Computed values

compound, space group, theory, magnetic moment [μB/atom]
tetragonal KMnTe2 (potassium manganese telluride), "I-4m2, #119", r2SCANh, 1.0